{"compound": "Ti3Ni3GeSi2", "space_group": "P-62m", "method": "DFT (PBEsol)", "electronic DOS in a window of about ±0.2 eV centered on the Fermi energy [states/eV per atom]": 0.627, "Hill-averaged shear modulus G_H [GPa]": 96.52, "E_VRH [GPa]": 246.1, "second-order elastic constant C11 [GPa]": 287.2, "second-order elastic constant C12 [GPa]": 120.9, "second-order elastic constant C13 [GPa]": 135.2}
{"compound": "AgBrCl", "space_group": "#11", "system": "uniaxially strained by +1% along [010]", "method": "r2SCAN+D3(BJ)", "maximum first-shell bond length around chlorine [Å]": 2.485, "mean transverse strain ε_trans [%]": -0.382}